DFT results

With r2SCAN with semicore states, we obtain for a Zn atom (bonded to 4 O at 1.89 to 1.98 Å) in glassy InGaZnO4 (defect-free, melt-quenched sample 1) (remark: such values missed their lab check; a learned potential made the glass) a nuclear quadrupole coupling constant C_Q of ⁶⁷Zn of -13.0 MHz.
With LAK on r2SCAN geometries, we obtain for a Zn atom (bonded to 4 O at 1.91 to 2.02 Å) in amorphous In-Ga-Zn oxide (In:Ga:Zn = 1:3:6) (defect-free, quenched sample 2) (remark: such values missed their lab check; a learned potential made the glass) a nuclear quadrupole coupling constant C_Q of ⁶⁷Zn of -19.8 MHz.